Within r2SCAN+SOC, the (100) surface of CaRh2GaSi in P4/nmm (6.2 Å film) is found to have a density of states N(E) averaged over approximately EF ± 0.2 eV of 0.401 states/eV per atom.
The (100) facet of RhRu3 in Imm2, orthorhombic (film 6.7 angstroms in thickness) was studied in r²SCAN, where its density of states N(E) averaged over approximately EF ± 0.2 eV equals 1.221 states/eV per atom.
The (11-20) surface of V4InC2Sb in P-6m2 (4.6 Å film) was studied in HISS, where its density of states N(E) averaged over approximately EF ± 0.2 eV equals 0.393 states/eV per atom.
BaPt4Si4 in I4/m, tetragonal was studied in BLYP, where its density of states N(E) averaged over approximately EF ± 0.2 eV equals 0.276 states/eV per atom.